Simulation summary

According to r2SCAN+rVV10, As1 Cl11 in No. 2 has a volume of 26 Å³/atom.